According to LDA, perovskite SrZrO₃:Sn (6 Sn_Zr per 8 f.u.) (one quasi-random cell, stress-free, space group P21/m, pseudocubic axes a ≤ b ≤ c, single domain at 0 K and fixed strain) (remark: the same calculation in r2SCAN+rVV10 missed its lab check) has a mean static permittivity of 18.4, a static permittivity along a of 19.8, a static permittivity along b of 17.9 and a static permittivity along c of 17.6.

At the r2SCAN+rVV10 level, monoclinic (P21/c) Hf0.5Zr0.5O2 with La on 12.5% of the cation sites and Mo on 6.25% of the cation sites (stress-free, one quasi-random Hf13Zr13La4Mo2O64 cell) (remark: the monoclinic phase is strongly distorted) shows a mean static permittivity (at fixed strain) of 33.8, a lowest principal static permittivity (at fixed strain) of 19.2, a middle principal static permittivity (at fixed strain) of 33.1 and a highest principal static permittivity (at fixed strain) of 49.1.

According to HSE06, polar orthorhombic (Pca21) HfO2 with Mg on 3.12% of the cation sites and W on 3.12% of the cation sites (stress-free, one quasi-random Hf30MgWO64 cell) has a mean static permittivity (at fixed strain) of 21.7, a static permittivity along the long axis a (at fixed strain) of 19.0, a static permittivity along b (at fixed strain) of 23.3 and a static permittivity along the polar axis c (at fixed strain) of 22.9.

At the r2SCAN+rVV10 level, Al/W co-doped tetragonal HfO₂ (P42/nmc) with 6.25% Al and 3.12% W on the cation sites (stress-free, one quasi-random Hf29Al2WO64 cell) (remark: this method missed its lab check; the tetragonal cell is distorted, and is tetragonal only on average) shows a mean static permittivity (at fixed strain) of 27.8, a lowest principal static permittivity (at fixed strain) of 16.7, a middle principal static permittivity (at fixed strain) of 30.6 and a highest principal static permittivity (at fixed strain) of 36.1.

At the LDA level, anatase TiO2 with 1 Er for Ti and 1 interstitial H in 16 formula units (lowest arrangement found, stress-free, space group Pm, the ideal anatase cell's axes a ≤ b, single domain at 0 K and fixed strain) (remark: the same calculation in r2SCAN+rVV10 missed its lab check; a very soft mode makes the permittivity uncertain along one axis) shows a mean static permittivity of 46.5, a static permittivity along a of 54.5, a static permittivity along b of 59.2 and a static permittivity along c of 25.7.

According to LDA, monoclinic P21/c ZrO₂ co-doped with Ge (6.25%) and Ti (6.25%) on the cation sublattice (stress-free, one quasi-random Zr28Ge2Ti2O64 cell) has a mean static permittivity (at fixed strain) of 21.1, a lowest principal static permittivity (at fixed strain) of 17.3, a middle principal static permittivity (at fixed strain) of 21.8 and a highest principal static permittivity (at fixed strain) of 24.2.

At the LDA level, perovskite BaTiO₃:Cd (1 Cd_Ba per 8 f.u.) (stress-free, space group Amm2, pseudocubic axes a ≤ b ≤ c, single domain at 0 K and fixed strain) (remark: the same calculation in r2SCAN+rVV10 missed its lab check; a very soft mode makes the permittivity uncertain along one axis; functionals disagree over twofold along one direction; functionals give different space groups; the cell is polar, so this may be a frozen ferroelectric's response; one mode may be slightly unstable) shows a mean static permittivity of 217, a static permittivity along a of 520, a static permittivity along b of 65.0 and a static permittivity along c of 65.0.

According to PBEsol, 16-formula-unit rock-salt MgO supercell with 1 Li_Mg and 1 F_O (lowest arrangement found, stress-free, space group I4mm, pseudocubic axes a ≤ b ≤ c, single domain at 0 K and fixed strain) (remark: the same calculation in r2SCAN+rVV10 missed its lab check; r2SCAN+rVV10 misses the rise in permittivity seen in real (Be,Mg)O films) has a mean static permittivity of 10.3, a static permittivity along a of 9.84, a static permittivity along b of 10.5 and a static permittivity along c of 10.5.

At the PBEsol level, Ge/Ce co-doped tetragonal ZrO₂ (P42/nmc) with 3.12% Ge and 3.12% Ce on the cation sites (stress-free, one quasi-random Zr30GeCeO64 cell) (remark: the same calculation in r2SCAN+rVV10 missed its lab check) shows a mean static permittivity (at fixed strain) of 43.0, a lowest principal static permittivity (at fixed strain) of 21.7, a middle principal static permittivity (at fixed strain) of 52.5 and a highest principal static permittivity (at fixed strain) of 54.8.

At the r2SCAN+rVV10 with PBEsol's Born charges and ε∞ level, anatase TiO₂ co-doped with 1 Sc on Ti and 1 Cl on O sites per 16 formula units (lowest arrangement found, stress-free, space group Pm, the ideal anatase cell's axes a ≤ b, single domain at 0 K and fixed strain) (remark: this method missed its lab check; the cell is polar, so this may be a frozen ferroelectric's response) shows a mean static permittivity of 50.8, a static permittivity along a of 55.9, a static permittivity along b of 70.5 and a static permittivity along c of 26.0.

At the PBEsol level, a superlattice of alternating (100) layers of anatase TiO₂ and SiO₂ (2 and 1 cation planes in turn, stress-free, space group P1, the ideal anatase cell's axes, single domain at 0 K and fixed strain) (remark: the same calculation in r2SCAN+rVV10 missed its lab check) shows a mean static permittivity of 29.2, a static permittivity normal to the layers of 29.1, a static permittivity along a of 29.1, a static permittivity along b of 36.0 and a static permittivity along c of 22.4.

At the HSE06 level, polar orthorhombic (Pca21) Hf0.75Zr0.25O2 with Ge on 6.25% of the cation sites (stress-free, one quasi-random Hf23Zr7Ge2O64 cell) shows a mean static permittivity (at fixed strain) of 23.8, a static permittivity along the long axis a (at fixed strain) of 18.8, a static permittivity along b (at fixed strain) of 26.7 and a static permittivity along the polar axis c (at fixed strain) of 26.0.

At the r2SCAN+rVV10 level, La/V co-doped tetragonal ZrO₂ (P42/nmc) with 9.38% La and 9.38% V on the cation sites (stress-free, one quasi-random Zr26La3V3O64 cell) (remark: this method missed its lab check; the tetragonal cell is distorted, and is tetragonal only on average) shows a mean static permittivity (at fixed strain) of 34.8, a lowest principal static permittivity (at fixed strain) of 25.2, a middle principal static permittivity (at fixed strain) of 35.4 and a highest principal static permittivity (at fixed strain) of 43.8.

According to PBEsol, t-phase Hf₀.₂₅Zr₀.₇₅O₂ (P42/nmc) with 6.25% Y (cation-site basis) and 1.56% compensating O vacancies (O-site basis) (stress-free, one quasi-random Zr23Hf7Y2O63 cell) (remark: the same calculation in r2SCAN+rVV10 missed its lab check) has a mean static permittivity (at fixed strain) of 47.3, a lowest principal static permittivity (at fixed strain) of 22.4, a middle principal static permittivity (at fixed strain) of 57.0 and a highest principal static permittivity (at fixed strain) of 62.6.

At the r2SCAN level, polar orthorhombic ZrO₂ (space group Pca2_1) with 3.12% of the cations replaced by Sr and 6.25% by Nb (stress-free, one quasi-random Zr29Nb2SrO64 cell) shows a mean static permittivity (at fixed strain) of 27.4, a static permittivity along the long axis a (at fixed strain) of 23.0, a static permittivity along b (at fixed strain) of 30.1 and a static permittivity along the polar axis c (at fixed strain) of 29.1.